DFT results

- BST 50/50 (BaSrTi2O6) (space group No. 99): PBEsol cell volume per atom 12 Å³/atom
- InAl5Sb6 (space group No. 157), (10-10) biaxial strain, ε = +1.2%: MACE-MPA-0+D3(BJ) (machine-learned potential) cell volume per atom 30 Å³/atom
- Sc2AlGaO6 (space group R3), +2.4% biaxial strain in the (0001) plane: PET-OMAD-S (machine-learned potential) cell volume per atom 10 Å³/atom
- TaO2F (space group P42/mmc), -1.6% biaxial strain in the (100) plane: PBEsol cell volume per atom 15 Å³/atom
- SbNbC2 (space group P63mc): PET-OMat-S (machine-learned potential) cell volume per atom 20 Å³/atom
- In2GaPSb2 (space group No. 156): LDA cell volume per atom 29 Å³/atom
- Ti2TaWCo8 (space group No. 160), (0001) biaxial strain, ε = +2%: SevenNet-0 (machine-learned potential) cell volume per atom 13 Å³/atom
- In3Ga2AlP6 (space group No. 156): GFN1-xTB (tight binding) cell volume per atom 24 Å³/atom